1. Si(100)-(2×1):H with one H per dimer atom, reaction AcOH → C2H4O2* (in which the surface's Si-Si bond parts; AcOH = acetic acid), 1.18 nm² cell: r²SCAN+rVV10 O–Si separation at the saddle point for the bond that forms 1.80 angstrom, C–Si separation at the saddle point for the bond that forms 3.13 angstrom, Si-Si separation in the transition state, bond broken in the reaction 3.20 angstrom, TS imaginary frequency (lower bound) 202 cm^-1
2. gas-phase dissociation InMe2(iPr) → InMe2 + iPr: B2GP-PLYP-D3(BJ)//ωB97X-D3(BJ) (remark: not checked against measurements) BDE(0 K) 2.25 eV
3. aqueous complexation reaction Mn(HO2)2(H2O)4⁺ + HO2⁻ = Mn(HO2)2(H2O2)(OH)(H2O)2⁰ + H2O, ligand, in any protonation state: peroxide: LC-ωPBE-D3(BJ)/SMD//B3LYP-D4 with no outer waters (remark: the same calculation in ωB97M-V/SMD missed its lab check; the method's mean absolute error on like measurements is 8.8 log units) log₁₀ K_bind (25 °C) 13.8
4. amorphous InGaZnO_x (In/Ga/Zn molar ratio 2/1/1), O atom (neighbours Ga at 1.80 Å (which has 4 O), Ga at 1.81 Å (4 O), In at 2.60 Å (6 O)), defect-free, quenched sample 2, 1 eV broadening, energy scale calibrated to ZnO's measured peak: LAK with a full core hole on r²SCAN geometries (remark: such values missed their lab check; a learned potential made the glass) leading-edge position of the O K-edge XAS at σ_abs = 0.25 Mb 531.95 eV, intensity-weighted mean energy of the O K-edge absorption (528–548 eV) 538.75 eV, O K-edge XAS peak position (1st of 3 peaks) 535.3 eV, O K-edge NEXAFS peak energy (2nd peak out of 3) 538.0 eV, O K-edge absorption peak energy (3rd of 3 peaks) 545.3 eV